When the W interstitial in 4H-SiC (space group P6₃mc) (4H polytype, charge +4, atom: W with 6 C at 1.87 to 2.67 Å and 5 Si at 2.26 to 2.49 Å, part of the defect) is calculated with r²SCAN, the net Bader charge on W in the ground state is 1.06 e. When cleavage along a (001) plane doped with W at Mo sites in MoSi₂ (space group I4/mmm) (C11b structure, 2.44 W per nm² or 1 per 4 primitive cells of the plane, neutral cell, cut between atomic planes 1.33 Å apart, with Si outermost on both sides, with W in the crystal before cleaving) is calculated with r²SCAN, the W Bader charge is 0.01 e, the shortest tungsten-silicon distance is 2.606 angstrom and the length increase ΔL perpendicular to the sheet is -0.01 angstrom.